According to DFT (PBE), CuPt-ordered In0.5Ga0.5Sb has a lowest zone-center optical phonon frequency (negative if imaginary) of 35.39 cm-1.
According to MACE-MPA-0 (machine-learned potential), rock-salt BaSe (Fm-3m) (+2.4% biaxial strain in the (001) plane, other dimensions held) has a lowest zone-center optical phonon frequency (negative if imaginary) of 84.48 cm-1.
According to r2SCAN+rVV10, ordered In0.5Ga0.5Se (R3m, rhombohedral) has a lowest zone-center optical phonon frequency (negative if imaginary) of 45.92 cm-1.
At the DFT (PBEsol) level, theta-alumina shows a lowest zone-center optical phonon frequency (negative if imaginary) of 187.2 cm-1 and an average electronic part of the relative permittivity of 3.191. In experiments on Al2O3 (phase not stated), the electronic permittivity is 3.1 (from n squared).
According to PET-OMat-S (machine-learned potential), VTiC (P3m1, trigonal) has a lowest zone-center optical phonon frequency (negative if imaginary) of 233.7 cm-1.
At the DFT (r2SCAN) level, thallium lead iodide (Cmcm, orthorhombic) (under +4.5% shear between [001] and [100]) shows a lowest zone-center optical phonon frequency (negative if imaginary) of 11.18 cm-1, an average electronic part of the relative permittivity of 5.878 and a zero-frequency electronic refractive index (directional average) of 2.424.
According to revPBE+D3(BJ), BaCa3O (Pm-3m, cubic) has a lowest zone-center optical phonon frequency (negative if imaginary) of -144.4 cm-1.
According to EAM (force field), Co3Pd2 (R-3m, rhombohedral) has a lowest zone-center optical phonon frequency (negative if imaginary) of 62.69 cm-1.
At the DFT-LDA level, bismuth oxyselenide (I4/mmm, tetragonal) shows a lowest zone-center optical phonon frequency (negative if imaginary) of 59.93 cm-1.
According to DFT-LDA, alpha-lead dioxide (Pbcn, orthorhombic) ((100) biaxial strain, ε = -1%) (remark: doubtful: it relaxed to a cell whose proportions differ from the given one's by over 8%) has a lowest zone-center optical phonon frequency (negative if imaginary) of 39.17 cm-1.
At the DFT-LDA level, yttrium orthoaluminate (R-3c, rhombohedral) ((0001) biaxial strain, ε = +1.5%) shows a lowest zone-center optical phonon frequency (negative if imaginary) of 59.48 cm-1.
According to revPBE, MgSiNSb (P3m1, trigonal) (+2% axial strain in the [0001] direction) has a lowest zone-center optical phonon frequency (negative if imaginary) of 122.2 cm-1.
At the MACE-MPA-0 (machine-learned potential) level, GaIn5PAs5 (P3m1, trigonal) shows a lowest zone-center optical phonon frequency (negative if imaginary) of 27.82 cm-1.
According to DFT (PBEsol), KO3Cl phase II (constrained to the KO3Br lattice) has a lowest zone-center optical phonon frequency (negative if imaginary) of 87.51 cm-1, an average electronic part of the relative permittivity of 2.448, a zero-frequency electronic refractive index (directional average) of 1.565 and an optical birefringence (extraordinary minus ordinary) of -0.127. In the lab, unstrained KO3Cl (P21/m) shows a size of the birefringence of 0.115 (at 589 nm). In the lab, unstrained KO3Cl (monoclinic, P21/m) shows a refractive index of 1.409 (at 589 nm, lower of two listed indices).
At the CHGNet 0.3.0 (machine-learned potential) level, ordered Mg0.25Cd0.75MnO2 (P3m1, trigonal) (remark: not the ground state) shows a lowest zone-center optical phonon frequency (negative if imaginary) of 57.47 cm-1.
At the PBE+D3(BJ) level, Ga4TeSe3 (P3m1) (+0.5% uniaxial strain along [0001]) shows a lowest zone-center optical phonon frequency (negative if imaginary) of 21.99 cm-1.
At the EDIP (force field) level, BC8 silicon shows a lowest zone-center optical phonon frequency (negative if imaginary) of 97.09 cm-1.
At the DFT (r2SCAN) level, bismuth scandate (R3c, rhombohedral) (at 5 GPa) shows a lowest zone-center optical phonon frequency (negative if imaginary) of 80.11 cm-1, an average electronic part of the relative permittivity of 5.664, a zero-frequency electronic refractive index (directional average) of 2.380 and an optical birefringence (extraordinary minus ordinary) of -0.072.
At the DFT (PBE) level, Hg2La (P6/mmm, hexagonal) ((0001) biaxial strain, ε = -1%) shows a lowest zone-center optical phonon frequency (negative if imaginary) of 41.48 cm-1.
At the DFT (PBEsol) level, ordered Ta0.5Nb0.5C (P-6m2, hexagonal) shows a lowest zone-center optical phonon frequency (negative if imaginary) of 211.6 cm-1.
According to MACE-MPA-0 (machine-learned potential), NiIrSi4 (R-3m, rhombohedral) has a lowest zone-center optical phonon frequency (negative if imaginary) of 53.07 cm-1.
According to PBE+D3(BJ), GaBNP (P-6m2, hexagonal) (constrained to the AlBNP lattice) has a lowest zone-center optical phonon frequency (negative if imaginary) of 43.60 cm-1.
At the DFT (PBE) level, CuAgO (Cmme, orthorhombic) (+3.6% axial strain in the [001] direction) shows a lowest zone-center optical phonon frequency (negative if imaginary) of 26.65 cm-1.
At the PET-OMat-S (machine-learned potential) level, HgSbS2 (R-3m, rhombohedral) shows a lowest zone-center optical phonon frequency (negative if imaginary) of 47.93 cm-1.